Simulation summary

Crystal, Space group, Method, Volume [Å3/atom]
orthorhombic ordered In0.5Ga0.25Al0.25Sb, "Amm2, no. 38", DFT (PBEsol), 31.6